Calculated properties

low-density amorphous InGaZnO4 (5.53 g/cm³), O atom (neighbours Ga at 1.87 Å (which has 3 O), Ga at 1.91 Å (4 O), In at 2.29 Å (6 O), In at 2.46 Å (6 O); 2.96 Å from the defect) at an O vacancy (charge +1; the missing O was bonded to 2 Ga and 2 Zn; nearest metals Zn at 1.8 Å, Ga at 2.1 Å, Ga at 2.4 Å, Zn at 2.6 Å and Ga at 3.1 Å) by r2SCAN meta-GGA (remark: a learned potential made the glass; this form is never the stable one in HSE06) → s-channel spin population in the atom's projector augmented-wave sphere 0.003 electrons, p component of the local spin magnetization in the PAW sphere 0.045 electrons